DFT (r2SCAN) gives a Zn atom (bonded to 4 O; 3.40 Å from the defect) at an O vacancy holding one H (charge +1; as H on metal; the missing O was bonded to 1 Ga and 2 Zn; nearest metals Ga at 1.8 Å, Zn at 2.1 Å, Zn at 2.8 Å, Zn at 3.2 Å and Zn at 3.3 Å) in In-Ga-Zn oxide (amorphous, 1:1:4 metal atomic ratio) (remark: not checked against measurements; a learned potential made the glass; without the cell's charged background, about 0.2 eV higher per unit of positive charge; with the core hole its sign may differ) an initial-state Zn 1s binding-energy shift (relative to its element's mean in the defect-free film) of 0.06 eV and an initial-state Zn 1s binding-energy shift (relative to the same atom without the defect) of 0.08 eV.

rev-vdW-DF2 + harmonic transition-state theory predicts that outward diffusion of O at the Ir(111) surface (the most weakly bound atom of an adsorbed layer of 15.5 O atoms/nm² (9 per cell), with the others left on the surface, from its most stable site 2.15 to 4.3 Å deep to that up to 2.15 Å deep) (remark: not checked against measurements; a lower route may have been missed; the saddle leads to a state with a displaced host atom) has a log10 of the rate constant in s⁻¹ (200 °C) of -12.8, a log10 of the rate constant in s⁻¹ (300 °C) of -8.2 and a log10 of the rate constant in s⁻¹ (400 °C) of -5.1.

r²SCAN+rVV10 gives rutile TiO2 with 4 Ti replaced by Sb, plus 1 Ti vacancy, per 12 formula units (lowest arrangement found, stress-free, space group Pmm2, the ideal rutile cell's axes a ≤ b) (remark: this method missed its lab check; the rutile cell can't hold a distortion that may lower it; the cell is polar, so this may be a frozen ferroelectric's response; undoped rutile TiO2 comes out much too soft) a soft-mode frequency along a of 41 cm-1, a soft-mode frequency along b of 41 cm-1, a soft-mode frequency along c of 86 cm-1, a soft-mode share of the ionic permittivity along a of 0.72, a soft-mode share of the ionic permittivity along b of 0.72 and a soft-mode share of the ionic permittivity along c of 0.71.

harmonic transition-state theory on r²SCAN+rVV10//rev-vdW-DF2 gives CH3 loss from Si(CH3)3(OC(CH3)(CHC(CH3)(O)))* to give Si(CH3)2(OC(CH3)(CHC(CH3)(O)))* and CH3* on Cu(111) (remark: the same calculation in rev-vdW-DF2 missed its lab check on barriers) a log10 of the forward rate constant in s⁻¹ (200 °C) of -6.0, a log10 of the forward rate constant in s⁻¹ (300 °C) of -2.9, a log10 of the forward rate constant in s⁻¹ (400 °C) of -0.6, a log10 of the backward rate constant in s⁻¹ (300 °C, per site at unit coverages) of -0.2 and a log10 of the reaction probability per collision from the gas (300 °C) of -10.1.

r²SCAN+rVV10 gives an Al atom (in C2H6Al; bonded to 2 C, and to 2 O of the surface) of the adsorbed product of the step O-H* + AlMe3 → O-AlMe2* + CH4 on hydroxylated m-HfO2(-111) surface with terminal OH, bridging OH and H2O coverages of 2.3, 2.3 and 2.3 nm⁻² (at a coverage of 0.76/nm²) (remark: the product may have lower forms) a shortest bond length Al-C of 1.96 Å, a longest bond length Al-C of 1.98 Å, a shortest bond length Al-O (to the surface) of 1.81 Å, a longest bond length Al-O (to the surface) of 1.85 Å and a height above the adsorbate-free surface's top heavy atom of 0.9 Å.

optB86b-vdW on r²SCAN geometries gives silicon impurity atoms dissolved in ZrC (space group Fm-3m, no. 225) (chemical-potential range limited by precipitation of the pure elements or by vacancies forming spontaneously, without other compounds as competing phases) (remark: the same calculation in r2SCAN missed its lab check; this route is in doubt) an equilibrium activation energy of diffusion by Zr vacancies, from its most stable site (Zr-rich) of 12.98 eV and an equilibrium activation energy of diffusion by Zr vacancies, from its most stable site (C-rich) of 9.42 eV.

r²SCAN+rVV10 predicts that the band of the Si-O stretch of O bonded to Mo and Si (mixed with the symmetric Mo-O stretch of O bonded to Mo and Si; the higher in wavenumber of 2 such; one mode per cell) at the reacting site after the step O-H* + O-MoO2Cl* → (O)2MoO2* + HCl (earlier: MoO2Cl2 binds at O-H and loses Cl as HCl) on 2×1-reconstructed (100) face of silicon with each row consisting of identically oriented OH–Si–Si–H dimers (cell covering 1.2 square nanometres) (remark: the product may have lower forms) has a harmonic wavenumber of 846 cm-1 and a harmonic wavenumber with D in place of H of 845 cm-1.

DFT (r2SCAN) predicts that Mg at the (11-23)[1-100] symmetric tilt grain boundary in hcp Ru (most stable site, one solute atom per 0.83 nm²) has a shortest Mg-Ru distance from the solute of 2.69 Å, a Bader charge of the Mg solute of 1.60 e and a Voronoi volume of the Mg solute of 16.1 Å³.

ωB97M-V/SMD//B3LYP-D4 gives the aqueous cleavage of the Hf-O bond of Hf(OH)3-OY(OH)2(H2O) (a cluster model of doped or mixed HfO2) by acid hydrolysis with H3O⁺ (3 further explicit waters, etchant at 1 mol/L, hydrolysis) (remark: this method missed its lab check; includes the metal's uptake of water; the metal may hold too few waters; forms with a further bridge, which can be much lower, were left out) a Gibbs energy of the reactant complex relative to the separated reactants (25 °C) of -158.8 kJ/mol.

ωB97M-V//ωB97X-D3(BJ) gives the gas-phase reaction SnClI3 + HI → SnI4 + HCl a reaction enthalpy at 298 K of -19.8 kJ/mol, a Gibbs energy of reaction at 100 °C and 1 bar of -12.8 kJ/mol, a Gibbs energy of reaction at 200 °C and 1 bar of -10.5 kJ/mol, a Gibbs energy of reaction at 300 °C and 1 bar of -8.3 kJ/mol and a Gibbs energy of reaction at 400 °C and 1 bar of -6.0 kJ/mol.

hybrid DFT (HSE06) gives the nitrogen–lanthanum complex (N(O)–La(Zr)) in monoclinic ZrO2 (charge -1, spin 1/2, on the O site with 4 Zr at a mean 2.21 Å, about C1 symmetry, nucleus: N with 3 Zr at 2.19 to 2.28 Å and 1 La at 2.44 Å, part of the defect and with the most spin) (remark: this charge is never the stable one) an isotropic ¹⁴N hyperfine coupling a of 18.6 MHz, an axial ¹⁴N hyperfine coupling b (A∥ = a + 2b) of 36.6 MHz, a quadrupole coupling eQVzz/h of ¹⁴N of 5.75 MHz, a field-gradient asymmetry η of 0.06, a net spin on the atom (in its Voronoi cell) of 0.820 electrons and a net s spin on the atom (in its PAW sphere) of 0.017 electrons.

r²SCAN+rVV10 predicts that the reaction ZnEt2 → ZnEt* + Et* (dissociative adsorption) on clean GaAs(110) (cell cross-section 1.35 nm² parallel to the surface) (remark: this method missed its lab check on barriers; no saddle was found; the barrier from the intact adsorbed state is unknown) has an activation barrier (from the start of the path) of 0.00 eV.